When Sr3Ge2As4 (#14) is calculated with DD-r2SCANH with spin-orbit coupling, the bandgap difference (lowest direct − fundamental, DD-r2SCANH) is 0.08 eV.
We ran DD-r2SCANH with spin-orbit coupling on pyrochlore lanthanum dititanate (#227) and found that its bandgap difference (lowest direct − fundamental, DD-r2SCANH) is 0.00 eV.
We ran DD-r2SCANH with spin-orbit coupling on CaY2Ge4O12 (#67) and found that its bandgap difference (lowest direct − fundamental, DD-r2SCANH) is 0.00 eV.
We ran DD-r2SCANH with spin-orbit coupling on Cu3PSe2S2 (#31) and found that its bandgap difference (lowest direct − fundamental, DD-r2SCANH) is 0.00 eV.